Calculated properties

orthorhombic CoNiGeSi in Pmn2_1 / MACE-MPA-0 (machine-learned potential) / Voigt–Reuss–Hill shear modulus 76.13 GPa / E_VRH 197.3 GPa / Poisson's ratio νH in the Hill approximation 0.296 / vL (polycrystal) 6.031 km/s / transverse elastic wave velocity in the polycrystal 3.248 km/s / Debye temperature from elastic wave velocities 464.4 K
tetragonal CdHgSe2 in P-4m2 / PET-OMat-S (machine-learned potential) / Voigt–Reuss–Hill shear modulus 14.56 GPa / E_VRH 39.20 GPa / mixing enthalpy with respect to F-43m HgSe and F-43m CdSe 5.312 meV per atom / Poisson's ratio νH in the Hill approximation 0.346 / vL (polycrystal) 3.101 km/s / transverse elastic wave velocity in the polycrystal 1.504 km/s
monoclinic Ti7C2N5 in C2/m / PET-OMat-S (machine-learned potential) / Voigt–Reuss–Hill shear modulus 177.3 GPa / E_VRH 432.6 GPa
spinel CdCr2Se4 in Fd-3m / MACE-MPA-0 (machine-learned potential) / Voigt–Reuss–Hill shear modulus 22.82 GPa / E_VRH 61.30 GPa / second-order elastic constant C11 85.83 GPa / second-order elastic constant C12 54.92 GPa / second-order elastic constant C44 29.62 GPa / Poisson's ratio νH in the Hill approximation 0.343